monoclinic molybdenum ferrite (Fe2MoO4) (C2/m, no. 12) | r2SCAN+U, by a search for non-collinear orders | M_tot (noncollinear) 0.37 μB per formula unit
tetragonal Co2Zn3 (I4/mmm, no. 139) | optB86b-vdW | E_form 0.01 eV per atom
rhombohedral AsSe8Ti6 (R-3, no. 148), double counting: fixed, bands: r2scan, kelvin: 600 | r2SCAN+DMFT at 600 K with a fixed double counting, paramagnetic | calculated paramagnetic-phase band gap from dynamical mean-field theory 0.0 eV | ratio of the DMFT effective mass to the band mass 1.32 | DMFT Sommerfeld coefficient per mole of formula units 29.3 mJ/(mol K²) | max. long-lived local moment mz (DMFT, PM phase) 0.20 μ_B | largest DMFT instantaneous local moment m_inst along the spin quantisation axis 1.51 μ_B
ZrMo2O7 (P21/c) | r2SCAN+rVV10 | E_form -2.58 eV per atom
orthorhombic O5Rh2Zn (Pmn21, no. 31) | r2SCAN | E_form -1.10 eV per atom
monoclinic LiMnOs3 (C2/m, no. 12) | r2SCAN | E_form 0.02 eV per atom
monoclinic BiO6Y3 (Pm, no. 6) | r2SCAN+rVV10 | density 6.66 g/cm3 | E_compound − E_competing phases 70 meV per atom | cohesive energy (E_coh) 6.48 eV per atom
trigonal GePb3Sn2Te6 (P3m1, no. 156), spin-unpolarized | r2SCAN+rVV10 | volume per atom 32.1 Å³/atom
tetragonal GaIr2Mn4Os (P4/mmm, no. 123) | r2SCAN | density 13.02 g/cm3 | E_compound − E_competing phases -5 meV per atom | cohesive energy (E_coh) 5.13 eV per atom | Fermi-level density of states 0.45 per eV per atom
triclinic N4P2SSi (P-1, no. 2) | r2SCAN | calculated lowest direct bandgap 3.47 eV
triclinic GeH3N2NaO3Rb4 (P-1, no. 2) | r2SCAN | B0 21 GPa
tetragonal BaO24Sr7Tc4Ti4 (P4/mmm, no. 123) | r2SCAN | Debye-averaged speed of sound 4.75 km/s | maximum speed of sound in any direction 7.72 km/s | min. single-crystal sound speed (all directions) 4.13 km/s | acoustic impedance Z (polycrystal) 43.9 MRayl | amorphous limit of the lattice thermal conductivity at room temperature from the Cahill model 1.32 W/(m K)